Calculated properties

pyrite-type CoTe2 by DFT (LDA) (remark: doubtful: it includes the strain energy of another functional's geometry) => energy of formation -0.27 eV/atom; vs measured: CoTe2 (Pnnm): formation enthalpy -19.5 kcal/mol, or -0.282 eV/atom (measured at 603-723 K, corrected to 298 K with estimated heat capacity change, emf cell)